According to DFT-PBEsol, neutral antisite Rb on the K sublattice in RbK2Bi in #225 (vs. pure elements, 32 atoms/cell) has a defect formation energy of 0.1 eV.

At the HISS level, the (11-20) surface of V2Ru3Ge2 in R3m (8.3 Å film) (remark: doubtful) shows a calculated band gap of 0.3 eV.

At the DFT-HSE06 level, the wolframite indium niobate(001) surface (film 7.7 angstroms in thickness) shows a calculated smallest direct gap of 4.234 eV.

At the DFT-PBEsol level, SrPt2CuGa in #119 shows an energy of formation of -0.6 eV per atom.

At the DFT (LDA) level, the (10-11) surface of GaSiO3 in P-31m (10.1 Å film) shows a calculated smallest direct gap of 3.155 eV.

At the HISS+SOC level, the Cd4ZnS4Te(11-20) surface in #160 (film 6.2 angstroms in thickness) shows an ionization potential of 6.3 eV.

According to WC, O incorporated on the N sublattice (site 1 of 4) in GaAl4BN6 in #143 (1 out of 18) (remark: doubtful: it includes the strain energy of another functional's geometry) has a substitution energy of -0.1 eV.

At the DFT-PBEsol level, the HfTiSi4(100) surface in #51 (film 9.0 angstroms in thickness) shows a density of states within about 0.2 eV of the Fermi level of 0.363 states/eV per atom.

According to DFT-r2SCAN, the MgCuS2(11-20) surface in #156 (film 5.7 angstroms in thickness) has a density of states within about 0.2 eV of the Fermi level of 0.830 states/eV per atom.

At the DFT-PBEsol level, the ScFe4As2(001) surface in #136 (film 9.3 angstroms in thickness) shows a work function of 4.4 eV.

According to DFT-PBEsol, a thin film exposing the (110) face of tin (around 8 angstroms thick, outermost tin swapped out for silicon) has a work function of 4.1 eV.

According to PET-MAD-S 1.6 (machine-learned potential), Sn incorporated on the Ge sublattice in Zr3Nb2Ge3 in #193 (1 out of 12) has a substitution energy of 1.0 eV.

At the r²SCAN+SOC level, a neutral Au-site vacancy (site 3 of 4) in La3Au8Al3 in #2 (vs. pure elements, 28 atoms/cell) (remark: doubtful: it includes the strain energy of another functional's geometry) shows a defect formation energy of 1.8 eV.

At the TPSS level, a two-dimensional (2D) nanosheet of bismuth selenobromide in #156 (1L nanosheet) shows a hole mass (harmonic mean over directions) of 0.937 m_e.

According to DFT (LDA), Sb incorporated on the Mn sublattice in CsMnAs in #129 (1 out of 8) (remark: doubtful: it includes the strain energy of another functional's geometry) has a substitution energy of 1.2 eV.

According to DFT-PBEsol, the (100) surface of BaAg2GaSn in P4/nmm (9.5 Å film) has a surface energy of 0.7 J/m².

According to LAK, YScTi2O7 in #5 (remark: doubtful: it includes the strain energy of another functional's geometry) has an energy of formation of -3.7 eV per atom.

According to DFT-HSE06, the Sc5CoNi4(110) surface in #123 (film 6.6 angstroms in thickness) has a density of states within about 0.2 eV of the Fermi level of 0.408 states/eV per atom, a spin polarisation near the Fermi level of 2.67 % and a largest spin moment on one atom of 1.622 μB.

According to DFT (LDA), a thin film exposing the (10-10) face of BaSr2Au6 (film thickness ca. 7 Å, Miller–Bravais indices {11-20} in the hexagonal parent, Cu substitution at the outermost Au positions) has a density of states within about 0.2 eV of the Fermi level of 0.387 states/eV per atom.

According to r²SCAN+rVV10, V2WMo2 in R-3m has an energy of formation of -0.1 eV per atom.

According to DFT-PBEsol, a neutral Cr-site vacancy in Li2CrF6 in #136 (periodic cell with 36 atoms) (remark: doubtful: the cell, or its vacuum, may be too small for this result) has a mean outward shift of the defect site's first shell of neighbours of 0.359 Å.

At the r²SCAN+rVV10 level, In substituting for Ge (site 1 of 3) in La2Ni3MnGe4 in P-4m2 (1 in 16) shows a substitution energy of 0.8 eV.

At the DFT-r2SCAN level, a neutral interstitial Ar atom in KCu2TaSe4 in #6 (periodic cell with 32 atoms) shows a largest shift of a host atom of 1.504 Å.

According to optPBE-vdW, a two-dimensional (2D) nanosheet of ZrTi2SnSe8 in #10 (2-layer stack) (remark: doubtful) has a work function of 5.9 eV.

At the optB86b-vdW level, Cu incorporated on the Zn sublattice (site 1 of 2) in beta-zinc diphosphide (1 out of 8) shows a calculated widest gap near the Fermi level of 0.621 eV and a calculated gap between filled and empty levels of 0.000 eV. As measured, undoped ZnP2 (black modification (type 2), P21/c) has a band gap of 1.6 eV (single crystal, 2 K, from D exciton series, E perpendicular to c).

At the DFT-HSE06 level, the Sr2Zn3(110) surface in #64 (film 9.9 angstroms in thickness) shows a work function of 2.7 eV.

At the SevenNet-0 (machine-learned potential) level, Cd2SnPbPAs3 in P1 shows a shear modulus (Hill average) of 12.19 GPa, a Young's modulus (Hill average) of 33.48 GPa, a highest zone-centre vibration of the computed cell of 303.6 cm⁻¹, an energy of mixing from Cd2Sn2PAs3 and Cd2Pb2PAs3 in the C2 structure of -13.89 meV/atom, a Poisson's ratio (Hill average) of 0.373 and a longitudinal speed of sound in a polycrystal of 3.273 km/s.

According to DFT-r2SCAN, Mn incorporated on the vanadium sublattice in alpha-vanadium pentoxide in #59 (with 25% manganese) (remark: doubtful) has a lattice constant c of 4.448 Å.

According to DFT-PBEsol, Co3NiPt4 in #1 has a volume of 13 Å³ per atom.

At the DFT-HSE06 level, the (100) surface of Cs2SrSn2S4 in C2/m (7.9 Å film) shows a mean distance to the nearest neighbour of 2.853 Å, a distance between the film's outermost nuclei of 6.039 Å and a shortest distance between two atoms of 2.560 Å.

According to DFT-HSE06, the WCrB2(110) surface in #109 (film 6.4 angstroms in thickness) has a calculated band gap of 0.0 eV.

According to DFT-HSE06, the HfTa2N(100) surface in #129 (film 8.1 angstroms in thickness) (remark: doubtful: it includes the strain energy of another functional's geometry) has a surface energy of 2.7 J/m².